At the r2SCAN level, tetragonal Ga₅PtZr (#123) shows a states at the Fermi level of 0.37 per eV per atom. According to r2SCAN, cubic N₈NbTi₇ (#225) has a states at the Fermi level of 0.40 per eV per atom.